Simulation summary

With optB88-vdW//rev-vdW-DF2, we obtain for the surface reaction Al(CH3)3_ads → Al(CH3)2_ads + CH3_ads on Mo(110) with a Cl precoverage of 5.3 × 10¹⁴ atoms/cm² (slab area 1.12 × 10⁻¹⁴ cm² per cell) (remark: the same calculation in rev-vdW-DF2 missed its lab check on clean surfaces' barriers; an adsorbed state may be short-lived; the layer rearranges into a higher form than its reference, and a lower one may exist) an intrinsic activation energy of the surface step, from the adsorbed reactant of 0.13 eV.
Calculations on the reaction Ru(acac)3* → Ru(CH3C(O)CHC(CH2)O)(acac)2* + H* on Ru(0001) precovered with 5.0 CH3 per nm² (1.59 nm² cell, acac: acetylacetonate) with optB88-vdW//rev-vdW-DF2 (remark: the same calculation in rev-vdW-DF2 missed its lab check on clean surfaces' barriers) yield an intrinsic activation energy of the surface step, from the adsorbed reactant of 0.27 eV and a coverage-induced shift of the transition-state energy from its clean-surface value, both relative to the gas phase of 1.55 eV.
With rev-vdW-DF2, we obtain for the surface reaction RhH(CO)4_ads → Rh(CO)4_ads + H_ads on Rh(111) with 6.0 × 10¹⁴ cm⁻² of preadsorbed NH (slab area 1.01 × 10⁻¹⁴ cm² per cell) (remark: this method missed its lab check on clean surfaces' barriers; a bond is so stretched that an adsorbate may be little more than its pieces; the layer rearranges into a higher form than its reference, and a lower one may exist; an adsorbed state may be short-lived; it may split as it lands; the top lies below the separated reactants or products) an intrinsic activation energy of the surface step, from the adsorbed reactant of -0.07 eV.
With rev-vdW-DF2, we obtain for cyclo[CH(O)CHCHCH2CHCH]* + * → cyclo[CH(O)CHCHCHCHCH]* + H* over Ir(100) (remark: this method missed its lab check) an intrinsic activation energy of the surface step, from the adsorbed reactant of 0.64 eV.
Calculations on the reaction NiI* → Ni* + I* on Ni/Si-terminated NiSi(010) (axes b < a < c) with RPBE//rev-vdW-DF2 yield an intrinsic activation energy of the surface step, from the adsorbed reactant of 0.25 eV.
Calculations on the reaction Cu(cyclo[CCHCHCHCH])* → Cu* + cyclo[CCHCHCHCH]* on Al/Cu-terminated θ-CuAl2(101) with r²SCAN+rVV10//rev-vdW-DF2 (remark: the same calculation in rev-vdW-DF2 missed its lab check) yield an intrinsic activation energy of the surface step, from the adsorbed reactant of 0.68 eV.
Calculations on the dissociation of Co(CH3NC(CH3)NCH2)(Me-amd)* into Co(Me-amd)* and CH3NC(CH3)NCH2* on Co/Si-terminated CoSi2(110) (Me-amd: N,N'-dimethylacetamidinate) with optB88-vdW//rev-vdW-DF2 (remark: the same calculation in rev-vdW-DF2 missed its lab check) yield an intrinsic activation energy of the surface step, from the adsorbed reactant of 0.45 eV.